r2SCAN gives RbPtAtO6 in P312 a volume of 18 Å³/atom.

HSE06 gives ordered CuAlTe1.5S0.5 in #5 a theoretical least direct gap of 2.06 eV, a theoretical band gap with spin-orbit coupling of 1.94 eV and a theoretical least direct gap with spin-orbit coupling of 1.94 eV.

r2SCAN gives Ga2YSr in #123 a colour CIELAB (L*) of 83, a colour CIELAB (a*) of -3, a colour CIELAB (b*) of 1 and a colour CIELAB (C*) of 3.

HSE06 predicts that AmK4O4 in #12 has a theoretical least direct gap of 1.47 eV.